Simulation summary

## PdNi2Si2 in I4/mmm, at 6 GPa
rSCAN results
density of states within about 0.2 eV of the Fermi energy: 0.548 states/eV per atom

## tetragonal WRuCu in I4mm
DFT (LDA) results
density of states within about 0.2 eV of the Fermi energy: 0.935 states/eV per atom
average band velocity magnitude at EF: 2.185 10⁵ m/s

## tetragonal CaPd₂Sn₂ in I4/mmm
hybrid DFT (HSE06) results
density of states within about 0.2 eV of the Fermi energy: 0.421 states/eV per atom

## monoclinic ZnSnS in P2₁/m, cell parameters taken from HgSnS
DFT (r2SCAN) results
density of states within about 0.2 eV of the Fermi energy: 0.209 states/eV per atom

## tetragonal RuNi₂Pt₂Pd in P4/mmm, biaxial ε∥ = -1%, (001) plane
HSEsol results
density of states within about 0.2 eV of the Fermi energy: 0.503 states/eV per atom
spin polarisation in the vicinity of the Fermi level: -19.64 %
maximum spin magnetic moment on a single atom: 1.206 μB

## HfFe5 in F-43m
hybrid DFT (HSE06) results
density of states within about 0.2 eV of the Fermi energy: 0.198 states/eV per atom
spin polarisation in the vicinity of the Fermi level: 40.21 %
maximum spin magnetic moment on a single atom: 3.124 μB

## cubic MgHfNi₄ in F4̄3m, -3.6% (001) biaxial strain, out-of-plane dimension fixed
optB86b-vdW results
density of states within about 0.2 eV of the Fermi energy: 0.628 states/eV per atom
strain energy per atom: 43.59 meV per atom
mean biaxial stress (tension positive): -16.19 GPa

## orthorhombic GeSiCSn in Pmm2
DFT (PBEsol) results
density of states within about 0.2 eV of the Fermi energy: 0.169 states/eV per atom

## tetragonal LuCuNiGe₂ in I4̄m2
SCAN+rVV10 results
density of states within about 0.2 eV of the Fermi energy: 0.343 states/eV per atom

## SnNi2AuIn2 in Cmmm
DFT (PBEsol) results
density of states within about 0.2 eV of the Fermi energy: 0.494 states/eV per atom

## tetragonal CaAl₂Sb in P4/mmm
DFT (LDA) results
density of states within about 0.2 eV of the Fermi energy: 0.437 states/eV per atom

## trigonal Sn₂ZrS₃Te₃ in P3m1
mBEEF results
density of states within about 0.2 eV of the Fermi energy: 0.206 states/eV per atom